Simulation summary

Q: What does r²SCAN give for Sr3GdRhO6 (space group R-3c, No. 167) (remark: the magnetic order is undecided)?
A: The largest atomic moment is 6.85 μB, the magnetisation is 0.52 T and the lead of parallel spins over the best other order is 0.0 meV per magnetic atom.

Task: estimate the r2SCAN+rVV10 result for Ag8Hg16In7NbSe32 (space group P1, No. 1) (remark: the magnetic order is undecided).
Answer: largest atomic moment 1.02 μB, magnetisation 0.01 T, size of the spin polarisation at Fermi level 81 % and lead of parallel spins over the best other order 0.0 meV per magnetic atom

Task: estimate the r2SCANh result for Zn8Ga15RuO32 (space group R-3m, No. 166) (remark: the magnetic order is undecided).
Answer: largest atomic moment 0.67 μB and magnetisation 0.02 T

Task: estimate the r2SCAN+rVV10 result for Ca6Zn23 (space group Fm-3m, No. 225) (remark: the magnetic order is undecided).
Answer: largest atomic moment 0.03 μB, magnetisation 0.02 T and size of the spin polarisation at Fermi level 4 %

Q: What does r²SCAN give for B2 FeCo (space group Pm-3m, No. 221)?
A: The largest atomic moment is 3.09 μB, the magnetisation is 2.46 T, the size of the spin polarisation at Fermi level is 17 % and the lead of parallel spins over the best other order is 339 meV per magnetic atom.
Experimentally, it has an ordered moment of 3.05 μB (ordered CsCl type, for Fe, approximate) and a saturation magnetisation of 2.433 T (wairauite).

Task: estimate the r²SCAN result for TiOF (space group P42/m, No. 84) (remark: the magnetic order is undecided).
Answer: largest atomic moment 0.67 μB, magnetisation 0.34 T and lead of parallel spins over the best other order 1 meV per magnetic atom

Q: What does r2SCAN+U give for Bi16MgNi7O48 (space group C2/m, No. 12) (remark: the magnetic order is undecided)?
A: The largest atomic moment is 1.69 μB, the magnetisation is 0.03 T, the size of the spin polarisation at Fermi level is 22 % and the lead of parallel spins over the best other order is -10 meV per magnetic atom.

Q: What does r2SCAN+rVV10 give for Hg8Cd15WSe16S8 (space group P1, No. 1)?
A: The largest atomic moment is 1.36 μB, the magnetisation is 0.00 T, the size of the spin polarisation at Fermi level is 0.00 % and the lead of parallel spins over the best other order is -9 meV per magnetic atom.